crystal & space group & method & result \\
\hline
GdBi$_7$In$_8$S$_{24}$(100) surface & No. 8 & DFT (r2SCAN) & surface energy 0.23 J/m² \\
Rb$_2$GeBr$_4$ & No. 62 & derived from HSE06, and from the study of self-trapping (r²SCAN, with the carrier's self-interaction removed) & calculated band gap less the depth of the self-trapped hole's level 1.91 eV \\